{"formula": "Ir₆TiMg₅", "case": "slab model of the (001) surface, ~13 Å thick ({110} of the parent cubic lattice), outermost Mg replaced by In", "xc": "PBEsol", "mean NN distance [angstrom]": 2.619, "thickness t measured between outermost atomic centres [angstrom]": 11.66, "minimum distance d_min from a substitution site to any atom in the rest of the slab [angstrom]": 2.685}